Calculated properties

IrCu3Al8 (C222) by PET-OMAD-S (machine-learned potential) => formation energy -0.30 eV/atom
ordered LiCl₀.₇₅Br₀.₂₅ (C2/m) by GW (G0W0@PBE) => calculated smallest direct gap 8.119 eV